Computed values

PBEsol run on tetragonal Pt2FeSb (space group I4/mmm), lattice parameters set to FeRh2Sb values finished: average nearest-neighbor distance = 2.702 angstrom, average nearest-neighbor distance at the 12-coordinate Pt site = 2.741 angstrom
r2SCAN run on rhombohedral ordered GaP0.8Sb0.2 (space group R3m), lattice parameters set to In5P4Sb values finished: average nearest-neighbor distance = 2.552 angstrom, average nearest-neighbor distance at the 4-coordinate Ga site = 2.616 angstrom
r2SCAN run on tetragonal ordered Sn0.75Ge0.25O2 (space group P-4m2), (110) plane strained biaxially by +2%, remaining dimensions unchanged finished: average nearest-neighbor distance = 2.004 angstrom, shortest Sn–neighbor distance in the first coordination shell = 2.059 angstrom, distance from tin to the furthest atom in its first coordination sphere = 2.120 angstrom
HSE06 run on tetragonal TaAsO5 (space group P4/nmm), lattice parameters set to TaPO5 values finished: average nearest-neighbor distance = 1.692 angstrom, average nearest-neighbor distance at the 4-coordinate As site = 1.646 angstrom